{"formula": "stacking fault on (1 1 0) with displacement vector 1/4[1 -1 1] in C11b WSi2", "xc": "PBEsol", "remark": "not checked against measurements", "stacking fault energy [J/m²]": 0.475}
{"formula": "intrinsic stacking fault on (1 1 1) with displacement vector 1/6[1 1 -2] in fcc Cu", "xc": "RPBE", "remark": "not checked against measurements", "stacking fault energy [J/m²]": 0.039}
{"formula": "superlattice extrinsic stacking fault on (1 1 1) with displacement vector 1/3[-1 -1 2] on each of two planes in L12 Al3Li", "xc": "RPBE", "remark": "not checked against measurements", "stacking fault energy [J/m²]": 0.088}
{"formula": "the I1 stacking fault on (0 0 0 1) with displacement vector 1/6[2 0 -2 3] in hcp Ru", "xc": "PBEsol", "remark": "not checked against measurements", "stacking fault energy [J/m²]": 0.357}